Calculated properties

Compound & System & Theory & Remark & Isotropic 29Si hyperfine splitting constant of the atom bearing the most spin density, in the +3 charge state [MHz] \\
\hline
Si on C's site near the interface of nitrided SiO2 on the polar faces of 4H-SiC & 3.1 Å into the 4H-SiC from interface 2, the C face, (000-1), of 4H-SiC against nitrided SiO2, at a site bonded to 4 Si & hybrid DFT (HSE06) & one site in one model; this method missed its lab check & -118.0 \\